{"formula": "Ga2Zn3CdAg2S8", "sg": "P1", "case": "under 4 GPa pressure", "xc": "revPBE0", "calculated band gap [eV]": 3.64}
{"formula": "CdCuAgY3Al3", "sg": "P-6", "xc": "PET-MAD-S 1.6 (machine-learned potential)", "formation energy [eV per atom]": -0.46}
{"formula": "TiLaNO2", "sg": "Pmma", "xc": "DFT-r2SCAN", "hole mass (harmonic mean over directions) [m_e]": 0.498}
{"formula": "Si2S3Se", "sg": "P-1", "case": "P-1 configuration, 0% heteroatomic pairs", "xc": "RS-DDH", "calculated band gap [eV]": 4.38}
{"formula": "AlFeMn14", "sg": "Amm2", "xc": "DFT-PBEsol", "remark": "doubtful", "net magnetic moment [μB per atom]": 0.09}
{"formula": "TiScN2", "sg": "P4/mmm", "xc": "TM", "formation energy [eV per atom]": -1.90}
{"formula": "Nb2Ti3V4", "sg": "P-3m1", "xc": "DFT-HSE06", "lowest optical phonon at the zone centre (negative if imaginary) [cm⁻¹]": 111.6}
{"formula": "AgCu7", "sg": "P-6m2", "xc": "EAM (force field)", "volume [Å³ per atom]": 13.9}
{"formula": "Al2Ga2Sb3As", "sg": "P3m1", "xc": "TASK", "calculated smallest direct gap [eV]": 1.048}
{"formula": "COSe", "sg": "R3m", "xc": "HSE06+D3", "elastic constant C33 [GPa]": 21.65, "elastic constant C44 [GPa]": 1.47, "Poisson's ratio (Hill average)": 0.258}
{"formula": "Zr2Ti2Ru3N7", "sg": "R3m", "case": "-0.5% biaxial strain in the (0001) plane", "xc": "DFT-r2SCAN", "lattice constant a [Å]": 3.171, "lattice constant c [Å]": 49.72, "density [g/cm³]": 7.818, "mean distance to the nearest neighbour [Å]": 2.117, "shortest distance from Ti to its first shell of neighbours [Å]": 2.023, "longest distance from Ti to its first shell of neighbours [Å]": 2.293}
{"formula": "ZnCuAl4O8", "sg": "F-43m", "case": "at 8 GPa", "xc": "mBEEF", "net magnetic moment [μB per atom]": 0.07}